First-principles data

r²SCAN and r²SCAN+rVV10 gives SeS (space group P212121) a max. polar LO freq. of 393 cm-1.